Simulation summary

amorphous La2Si2O7, reaction Si-O + HBr → Si-Br + H-O of one molecule with one Si-O bond, at one 1.7 Å bond picked for a low product, with the attacked Si bonded to 4 O, and the leaving O to 2 Si at an angle of 140° to the bond, before the molecule comes
functional: r2SCAN+rVV10
remark: a learned potential made the glass
Bader charge on the attacked Si atom: 3.20 e
net Bader charge on the departing O: -1.65 e